{"formula": "amorphous Si₃₆N₂₂C₂₈H₅₄ (SiCN:H, [H] = 39 at.%)", "case": "reaction Si-C + H2S → Si-SH + H-C of one molecule with one Si-C bond, at one 1.92 Å bond picked for a low transition state, with the attacked Si bonded to 2 N and 2 C, and the leaving C to 1 H and 3 Si at angles of 93°, 102° and 146° to the bond", "xc": "r2SCAN+rVV10", "remark": "this method missed its lab check on reaction energies; the glass is a bond-switching model", "free energy of reaction (each gas at 1 bar, 25 °C) [eV]": 0.07, "free energy of reaction (each gas at 1 bar, 400 °C) [eV]": 0.71, "free energy of reaction (each gas at 1 bar, 900 °C) [eV]": 1.52}
{"formula": "Hf₂Si₂O₅N₂ (amorphous)", "case": "reaction Hf-N + H2O → Hf-OH + H-N of one molecule with one Hf-N bond, at one 2.01 Å bond picked for a low transition state, with the attacked Hf bonded to 3 O and 2 N, and the leaving N to 4 Hf at angles of 96°, 103° and 151° to the bond", "xc": "r2SCAN+rVV10", "remark": "this method missed its lab check on reaction energies; a learned potential made the glass; other bonds change too; the search is unsure in glasses with a metal; the attacked bond doesn't fully break", "free energy of reaction (each gas at 1 bar, 25 °C) [eV]": -1.09, "free energy of reaction (each gas at 1 bar, 400 °C) [eV]": -0.43, "free energy of reaction (each gas at 1 bar, 900 °C) [eV]": 0.41}
{"formula": "amorphous carbon-doped silicon oxide (SiCOH) with a methyl/Si molar ratio of two thirds (represented by Si₂₇C₁₈O₄₅H₅₄)", "case": "reaction Si-CH3 + CH3OH → Si-OCH3 + CH4 of one molecule with one Si-CH3 bond, at one 1.83 Å bond picked as typical, with the attacked Si bonded to 3 O and 1 C, and the leaving C to 3 H and 1 Si at angles of 108°, 111° and 113° to the bond", "xc": "r2SCAN+rVV10", "remark": "this method missed its lab check on reaction energies; the glass is a bond-switching model", "free energy of reaction (each gas at 1 bar, with the by-product removed to the gas, 25 °C) [eV]": -1.18, "free energy of reaction (each gas at 1 bar, with the by-product removed to the gas, 400 °C) [eV]": -1.08, "free energy of reaction (each gas at 1 bar, with the by-product removed to the gas, 900 °C) [eV]": -0.95}
{"formula": "amorphous carbon-doped silicon oxide (SiCOH) with a methyl/Si molar ratio of one third (represented by Si₃₀C₁₀O₅₅H₃₀)", "case": "reaction Si-CH3 + H2 → Si-H + CH4 of one molecule with one Si-CH3 bond, at one 1.83 Å bond picked as typical, with the attacked Si bonded to 3 O and 1 C, and the leaving C to 3 H and 1 Si at angles of 109°, 111° and 113° to the bond", "xc": "r2SCAN+rVV10", "remark": "this method missed its lab check on reaction energies; the glass is a bond-switching model", "free energy of reaction (each gas at 1 bar, with the by-product removed to the gas, 25 °C) [eV]": 0.09, "free energy of reaction (each gas at 1 bar, with the by-product removed to the gas, 400 °C) [eV]": 0.05, "free energy of reaction (each gas at 1 bar, with the by-product removed to the gas, 900 °C) [eV]": 0.06}
{"formula": "amorphous SiBCN with 8% H (modelled as Si28B24N54C8H10)", "case": "reaction B-C + NH3 → B-NH2 + H-C of one molecule with one B-C bond, at one 1.64 Å bond picked for a low transition state and for a low product, with the attacked B bonded to 1 N and 2 C, and the leaving C to 2 B and 2 Si at angles of 91°, 117° and 121° to the bond", "xc": "r2SCAN+rVV10", "remark": "this method missed its lab check on reaction energies; the glass is a bond-switching model; this glass's gap and easiest reactions may be those of defects", "free energy of reaction (each gas at 1 bar, 25 °C) [eV]": -1.47, "free energy of reaction (each gas at 1 bar, 400 °C) [eV]": -0.81, "free energy of reaction (each gas at 1 bar, 900 °C) [eV]": 0.02}
{"formula": "As₂Se₃ (amorphous)", "case": "reaction As-As + H2O → As-OH + H-As of one molecule with one As-As bond, at one 2.52 Å bond picked for a low transition state, with the attacked As bonded to 2 Se and 1 As, and the leaving As to 2 Se and 1 As at angles of 86° and 96° to the bond", "xc": "r2SCAN+rVV10", "remark": "this method missed its lab check on reaction energies; a learned potential made the glass; other bonds change too; includes a lasting rearrangement of the glass", "free energy of reaction (each gas at 1 bar, 25 °C) [eV]": 0.97, "free energy of reaction (each gas at 1 bar, 400 °C) [eV]": 1.55, "free energy of reaction (each gas at 1 bar, 900 °C) [eV]": 2.27}